With DFT-PBE, we obtain for Al substituting for B in a sheet of BP (1 in 16) an E_vac − E_VBM of 5.30 eV. With HSE06@PBE, we obtain for a (11-20)-oriented ClO3Rb surface in No. 160 (slab thickness = 6.1 Å) an E_vac − E_VBM of 7.62 eV. Calculations on a (11-20)-oriented C2GeSi2Sn surface in No. 156 (slab thickness = 3.5 Å) with DFT-r2SCAN yield an E_vac − E_VBM of 5.22 eV. Calculations on a (001) slab of GeO4Zr (thickness ~11 Å, Se replacing the outermost O atoms) with DFT-PBEsol yield an E_vac − E_VBM of 4.87 eV. With r2SCAN+D3(BJ)-ATM, we obtain for a sheet of WMoSe4 in Pmmn (1 layer) an E_vac − E_VBM of 5.43 eV. With DFT-PBEsol, we obtain for a (10-10)-oriented AgCl surface in No. 186 (slab thickness = 3.6 Å) an E_vac − E_VBM of 5.58 eV. In the lab, AgCl (Fm-3m) shows an ionisation energy of 7.55 eV (UPS). Calculations on a (11-20)-oriented BInP2 surface in No. 160 (slab thickness = 3.6 Å) with r2SCAN+SOC yield an E_vac − E_VBM of 5.56 eV. Calculations on a (110)-oriented Li2O3Si surface in No. 36 (slab thickness = 13.7 Å) with DFT-r2SCAN yield an E_vac − E_VBM of 7.11 eV. With HSE06@PBE, we obtain for a (10-10)-oriented wurtzite SZn surface (slab thickness = 9.8 Å) an E_vac − E_VBM of 6.80 eV. Experiment gives SZn (phase not stated) an ionisation energy of 7.5 eV. With DFT-PBEsol, we obtain for a (010)-oriented Ge3Se2Sn2Te3 surface in No. 8 (slab thickness = 6.3 Å) an E_vac − E_VBM of 4.50 eV. Calculations on a (11-20) slab of GeTe (with a thickness of about 10 Å) with PBE0@PBE yield an E_vac − E_VBM of 5.21 eV. With DFT-r2SCAN, we obtain for a two-dimensional structure of SSeZr (remark: doubtful) an E_vac − E_VBM of 6.20 eV. With DFT-HSE06, we obtain for a two-dimensional structure of SSeSn in No. 11 (1-layer-thick film) an E_vac − E_VBM of 6.62 eV. With DFT-PBE, we obtain for a (010)-oriented AsGa3Sb2 surface in No. 44 (slab thickness = 6.3 Å) an E_vac − E_VBM of 4.80 eV. With BLYP, we obtain for a two-dimensional structure of BrClIn2 (remark: doubtful) an E_vac − E_VBM of 4.84 eV. Calculations on a (11-20) slab of CdP2Si (around 8 Å in thickness, indices relative to the ordered structure's axes, outermost P exchanged for As) with AM05 yield an E_vac − E_VBM of 4.91 eV.